DFT results

Compound, Space group, System, Method, Remark, Result, measured
TaW6Al, No. 123, -, OFR2, -, density of states within about 0.2 eV of the Fermi level 0.741 states/eV per atom, -
Ag2Au6GeSb, No. 5, -, r²SCAN, -, density of states within about 0.2 eV of the Fermi level 0.254 states/eV per atom, -
HfPd8, No. 139, uniaxially strained by +2% along [001], r2SCAN+SOC, -, "density of states within about 0.2 eV of the Fermi level 0.896 states/eV per atom; energy relative to the unstrained cell 1.898 meV/atom; uniaxial stress, positive in tension 1.801 GPa", -
Ni5Al3, No. 156, -, GGA-PBEsol, -, density of states within about 0.2 eV of the Fermi level 0.992 states/eV per atom; spin polarisation near the Fermi level -49.68 %; shear modulus (Hill average) 57.21 GPa; Young's modulus (Hill average) 153.2 GPa; elastic constant C11 227.0 GPa; elastic constant C12 126.1 GPa, Ni5Al3 (Cmmm): Young's modulus 196 GPa
Te, No. 221, -, LDA, -, density of states within about 0.2 eV of the Fermi level 0.565 states/eV per atom; mean Fermi velocity 15.65 10⁵ m/s, -
Hf2Ti2Mn3Ir, No. 47, -, GGA-PBEsol, -, density of states within about 0.2 eV of the Fermi level 0.799 states/eV per atom; spin polarisation near the Fermi level -39.19 %; largest spin moment on one atom 0.567 μB, -
V2Ni3, Cmcm, -, HSE03, -, density of states within about 0.2 eV of the Fermi level 0.386 states/eV per atom; spin polarisation near the Fermi level 13.33 %; largest spin moment on one atom 0.953 μB, -
WCoNi2Al4, No. 123, -, GGA-PBEsol, -, density of states within about 0.2 eV of the Fermi level 0.643 states/eV per atom; spin polarisation near the Fermi level -17.47 %; largest spin moment on one atom 0.620 μB, -
WMoRuNi, No. 25, -, r²SCAN, -, density of states within about 0.2 eV of the Fermi level 0.923 states/eV per atom; mean Fermi velocity 3.542 10⁵ m/s, -
Ru3CoAgAl4, No. 42, +3.6% (001) biaxial strain, r²SCAN, "doubtful: the average over energy may be far from the value at the Fermi level itself, and can even change the other way", density of states within about 0.2 eV of the Fermi level 0.356 states/eV per atom, -
Zr5Se4, No. 87, uniaxially strained by +2% along [110], GAM, -, density of states within about 0.2 eV of the Fermi level 0.625 states/eV per atom, -
hexagonal Ni3In, -, pressure: 16 GPa, BEEF-vdW, -, density of states within about 0.2 eV of the Fermi level 1.077 states/eV per atom; spin polarisation near the Fermi level -37.25 %; largest spin moment on one atom 0.151 μB, -